When BaCa4Ge3 (space group P4/mmm) is calculated with r²SCAN, the interband ε_2 at 0.5 eV is 7.8, the interband ε_2 at 0.75 eV is 7.0, the interband ε_2 at 1 eV is 7.0, the interband ε_2 at 1.25 eV is 5.7, the interband ε_2 at 1.5 eV is 6.3 and the interband ε_2 at 2 eV is 8.6.
We ran r2SCAN shifted to the HSE06 gap on CoIn2IO8 (space group Cmmm) and found that its refractive index along the a axis at 589 nm is 2.39, its index of refraction along b at a wavelength of 589 nm is 1.98 and its RI at 589 nm (along c) is 2.20.
We ran r2SCAN+rVV10 on La6RhCl11 (space group C2/m) and found that its hole effective mass along [001] is 1.8 m_0, its hole effective mass perpendicular to the bc plane is 34 m_0 and its b-axis hole effective mass is 44 m_0.
When Cs2Cu3VF12 (space group C2/m) is calculated with r2SCAN+U, the DOS effective mass m_d* of the conduction band is 4.3 m_0, the effective density of states for electrons at T = 300 K is 2.2e+20 cm⁻³, the separation between the lowest conduction band and the next one of the same spin is 0.07 eV, the energy offset to the CBM of the other spin channel is 0.48 eV, the hole effective mass m_h* is 16 m_0 and the density of states effective mass of holes is 9.1 m_0.
We ran r²SCAN on TaRh (space group P4/mmm) and found that its spectral position of the reflectivity minimum is 720 nm and its minimum reflectance of the dip is 48 %.
We ran r2SCAN+rVV10 on SrCa2Sn3Te6 (space group C2/m) and found that its elastic tensor component C46 is -8.2 GPa.
When Sc2HfAl6 (space group P6/mmm) is calculated with r²SCAN, the ρλ product along the least favorable axis is 32.6 ×10⁻¹⁶ Ω m².
When La2Y2Si2O (space group I4/mmm) is calculated with r²SCAN, the partial DOS of La 5d states at E_F per eV and La atom is 0.56, the partial DOS of La 4f states at E_F per eV and La atom is 0.081, the partial DOS of Y 4d states at E_F per eV and Y atom is 0.62, the partial DOS of Si 3p states at E_F per eV and Si atom is 0.13 and the partial DOS of O 2p states at E_F per eV and O atom is 0.028.
When AgAu4Sn (space group C2/m) is calculated with r²SCAN, the calculated SOC-corrected band gap is 0.00 eV.
We ran r²SCAN on Ti2FeRhSb2 (space group R3m) and found that its ρλ product along the least favorable axis is 777 ×10⁻¹⁶ Ω m².
When ordered MgZr0.5Ti0.5N2 (space group P2/m) is calculated with r²SCAN, the energy above the convex hull is 39 meV per atom, the crystal binding energy relative to isolated atoms is 5.67 eV per atom and the ρ is 4.75 g/cm^3.
When MgIn2Se4 (space group P-42m) is calculated with r2SCAN+rVV10, the calculated band gap is 1.6 eV.